KBa3La4V8O24 (P4/mmm) by r²SCAN → calculated density 6.30 g/cm^3, energy relative to competing phases 17 meV/atom, cohesive energy per atom 6.31 eV atom⁻¹, D(EF) 0.21 per eV per atom
AuGaSiF6 (P21/c) by r²SCAN → calculated density 4.68 g/cm^3, energy relative to competing phases 87 meV/atom, cohesive energy per atom 4.47 eV atom⁻¹, D(EF) 0.06 per eV per atom
LiGa2VN4 (Pmn21) by r²SCAN → calculated density 4.69 g/cm^3, cohesive energy per atom 4.68 eV atom⁻¹
MnCo2As2 (P21/m) by r2SCAN+rVV10 → calculated density 7.86 g/cm^3, cohesive energy per atom 4.07 eV atom⁻¹, D(EF) 0.427 per eV per atom
Mn2FeBe (Imm2) by r²SCAN → calculated density 6.21 g/cm^3, energy relative to competing phases 130 meV/atom, cohesive energy per atom 3.69 eV atom⁻¹, D(EF) 0.58 per eV per atom
InC2 (C2/m) by r2SCAN+rVV10 → calculated density 5.10 g/cm^3, energy relative to competing phases 26 meV/atom, cohesive energy per atom 6.00 eV atom⁻¹, D(EF) 0.17 per eV per atom
orthorhombic Y2TiO5 (Pnma) by r²SCAN → calculated density 4.74 g/cm^3, cohesive energy per atom 7.13 eV atom⁻¹
NbGe3 (P2) by r²SCAN → calculated density 7.17 g/cm^3, energy relative to competing phases 114 meV/atom, cohesive energy per atom 4.65 eV atom⁻¹, D(EF) 0.35 per eV per atom
SrMnGa2O6 (C2/m) by r2SCAN+U → calculated density 4.85 g/cm^3
WBeC (Pnma) by r²SCAN → calculated density 12.54 g/cm^3, cohesive energy per atom 6.25 eV atom⁻¹, D(EF) 0.109 per eV per atom
Hf2Ni9Sn (P-3m1) by GGA-PBEsol → calculated density 11.18 g/cm^3, energy relative to competing phases 18 meV/atom, D(EF) 0.14 per eV per atom
Fe7AlN2 (Fm-3m) by r²SCAN → calculated density 6.79 g/cm^3, energy relative to competing phases 281 meV/atom, cohesive energy per atom 4.68 eV atom⁻¹, D(EF) 0.43 per eV per atom
Ba4Zn3Fe2Si3O16 (P1) by r²SCAN → calculated density 4.67 g/cm^3, energy relative to competing phases 28 meV/atom, cohesive energy per atom 5.53 eV atom⁻¹
Ag2Zn3SiAs4 (Pbca) by r2SCAN+rVV10 → calculated density 6.18 g/cm^3, cohesive energy per atom 2.85 eV atom⁻¹
Fe4Mo3O14 (I-42m) by r2SCANh → calculated density 5.32 g/cm^3, energy relative to competing phases 49 meV/atom
Y2MoO6 (Ccce) by r2SCAN+rVV10 → calculated density 5.36 g/cm^3, cohesive energy per atom 6.77 eV atom⁻¹
LiMn3O4 (Cmmm) by r2SCAN+U → calculated density 4.82 g/cm^3, energy relative to competing phases 37 meV/atom, D(EF) 0.31 per eV per atom
GaRuNbO6 (P-1) by r2SCAN+U → calculated density 6.14 g/cm^3, energy relative to competing phases 28 meV/atom
La3RhS6 (Pnnm), no spin by r2SCAN+rVV10 → calculated density 5.37 g/cm^3, cohesive energy per atom 5.73 eV atom⁻¹
OsSe6 (P-3m1) by r2SCAN+rVV10 → calculated density 5.78 g/cm^3, energy relative to competing phases 283 meV/atom, cohesive energy per atom 3.38 eV atom⁻¹, D(EF) 0.53 per eV per atom
BaMg2Sc2N4 (C2/m) by r²SCAN → calculated density 4.20 g/cm^3, cohesive energy per atom 5.01 eV atom⁻¹
RuRe2O6 (P42/mnm) by r²SCAN → calculated density 9.86 g/cm^3, energy relative to competing phases 112 meV/atom, cohesive energy per atom 5.73 eV atom⁻¹, D(EF) 0.29 per eV per atom
WCoB (Pnma) by r²SCAN → calculated density 13.94 g/cm^3, cohesive energy per atom 6.65 eV atom⁻¹, D(EF) 0.197 per eV per atom [observed: density = 13.69 g/cm³]
FeInHf2O6 (P21/c) by r2SCAN+U → calculated density 7.65 g/cm^3, energy relative to competing phases 77 meV/atom
SnOS (P21/c) by r2SCAN+rVV10 → calculated density 5.18 g/cm^3, energy relative to competing phases 140 meV/atom, cohesive energy per atom 4.23 eV atom⁻¹ [observed: SnOS (phase not stated): density = 5.31 g/cm³ (experimental, not X-ray)]
Sr2YF7 (P1) by r²SCAN → calculated density 4.70 g/cm^3, energy relative to competing phases 1 meV/atom, cohesive energy per atom 5.74 eV atom⁻¹
CaCo3Cu5 (Imm2) by r²SCAN → calculated density 7.35 g/cm^3, energy relative to competing phases 122 meV/atom, cohesive energy per atom 3.93 eV atom⁻¹, D(EF) 0.55 per eV per atom
NiHf2GeTe5 (R-3m) by r2SCAN+rVV10 → calculated density 7.63 g/cm^3, energy relative to competing phases 56 meV/atom, cohesive energy per atom 4.55 eV atom⁻¹, D(EF) 0.28 per eV per atom
MnFe4 (Fmmm) by r²SCAN → calculated density 7.64 g/cm^3, energy relative to competing phases 86 meV/atom, cohesive energy per atom 4.29 eV atom⁻¹, D(EF) 0.78 per eV per atom
ScFeC2 (P63/mmc) by r²SCAN → calculated density 4.97 g/cm^3, energy relative to competing phases 69 meV/atom, cohesive energy per atom 6.25 eV atom⁻¹, D(EF) 0.39 per eV per atom
α-elemental gallium, no spin by r²SCAN → calculated density 6.03 g/cm^3, cohesive energy per atom 2.84 eV atom⁻¹, D(EF) 0.162 per eV per atom [observed: Ga (Cmce): cohesive energy = 272 kJ/mol, or 2.82 eV per atom; Ga (complex, Cmce): density = 5.91 g/cm³ (298 K)]
Zn3O2Te (Cc) by r2SCAN+rVV10 → calculated density 6.23 g/cm^3, energy relative to competing phases 203 meV/atom, cohesive energy per atom 3.29 eV atom⁻¹